Pb6S5Se (C2/m) | SevenNet-l3i5 (machine-learned potential) | lowest q = 0 optical phonon frequency ν_opt (minus sign if imaginary): 19.44 cm^-1
TiFe2Cd (P4/mmm) | MACE-MPA-0 (machine-learned potential) | lowest q = 0 optical phonon frequency ν_opt (minus sign if imaginary): 58.91 cm^-1
Cs3H2F (P-3m1) | GGA-PBEsol | lowest q = 0 optical phonon frequency ν_opt (minus sign if imaginary): 35.11 cm^-1 | strong optical absorption onset E_onset at 10 μm⁻¹: 3.462 eV | R at 589 nm: 9.321 % | n at 589 nm: 1.879 | k (589 nm): 0.000 | n at 193 nm: 1.705
C6H12N2S4 (P-1), at p = 2 GPa | MACE-MPA-0+D3(BJ) (machine-learned potential) (remark: doubtful: it relaxed to a cell whose proportions differ from the given one's by over 8%) | lowest q = 0 optical phonon frequency ν_opt (minus sign if imaginary): 45.09 cm^-1
Ga3NAs2 (I-4m2) | PBEsol+D3 | lowest q = 0 optical phonon frequency ν_opt (minus sign if imaginary): 59.49 cm^-1
GdHfN2 (R-3m) | PET-OMat-S (machine-learned potential) | lowest q = 0 optical phonon frequency ν_opt (minus sign if imaginary): 109.8 cm^-1
MnFeCo2As2 (Pmc2_1) | MACE-MPA-0 (machine-learned potential) | lowest q = 0 optical phonon frequency ν_opt (minus sign if imaginary): 83.00 cm^-1
Ti5Mg3 (Cmmm) | GGA-PBEsol | lowest q = 0 optical phonon frequency ν_opt (minus sign if imaginary): 67.57 cm^-1
ZrIn6 (Fm-3m) | GGA-PBEsol | lowest q = 0 optical phonon frequency ν_opt (minus sign if imaginary): 16.20 cm^-1
FePtNi2Si5 (Imm2) | SevenNet-l3i5 (machine-learned potential) | lowest q = 0 optical phonon frequency ν_opt (minus sign if imaginary): 20.90 cm^-1
ScMoFe (Imma) | SevenNet-0 (machine-learned potential) | lowest q = 0 optical phonon frequency ν_opt (minus sign if imaginary): 77.39 cm^-1
SrMg5 (P6/mmm) | HSE12s | lowest q = 0 optical phonon frequency ν_opt (minus sign if imaginary): 69.55 cm^-1
double perovskite LiLa2TaO6 | r2SCAN+D3(BJ)-ATM | lowest q = 0 optical phonon frequency ν_opt (minus sign if imaginary): 66.46 cm^-1 | average ε_∞: 4.438 | isotropically averaged refractive index n(λ → ∞): 2.107
BaScAl2O6 (R-3) | MACE-MPA-0 (machine-learned potential) | lowest q = 0 optical phonon frequency ν_opt (minus sign if imaginary): 61.08 cm^-1
TiTa4Re5 (P4/mmm) | GGA-PBEsol | lowest q = 0 optical phonon frequency ν_opt (minus sign if imaginary): 52.28 cm^-1
Ti2CrIr2CuGa2 (P-4m2) | SevenNet-l3i5 (machine-learned potential) | lowest q = 0 optical phonon frequency ν_opt (minus sign if imaginary): 55.80 cm^-1
Sc4GeAsTe2 (P2/m) | HSE | lowest q = 0 optical phonon frequency ν_opt (minus sign if imaginary): 81.39 cm^-1
FeMnSe3 (P2_1/m) | PET-OMat-S (machine-learned potential) | lowest q = 0 optical phonon frequency ν_opt (minus sign if imaginary): 70.97 cm^-1
Nb4W2Ta3 (P-3m1) | PET-OMat-S (machine-learned potential) | lowest q = 0 optical phonon frequency ν_opt (minus sign if imaginary): 75.32 cm^-1
Nb6IrCo (I4/mmm) | PET-OMat-S (machine-learned potential) | lowest q = 0 optical phonon frequency ν_opt (minus sign if imaginary): 60.70 cm^-1
C9H6FeO8 (P-1), at p = 1.5 GPa | r2SCAN+D3(BJ) | lowest q = 0 optical phonon frequency ν_opt (minus sign if imaginary): 42.73 cm^-1
V2CoNi3 (P4/mmm) | GGA-PBEsol | lowest q = 0 optical phonon frequency ν_opt (minus sign if imaginary): 111.8 cm^-1
Ir2PtCu (P4/mmm) | GGA-PBEsol | lowest q = 0 optical phonon frequency ν_opt (minus sign if imaginary): 91.17 cm^-1
Sc3Au2In (P4/mmm) | GGA-PBEsol | lowest q = 0 optical phonon frequency ν_opt (minus sign if imaginary): 50.62 cm^-1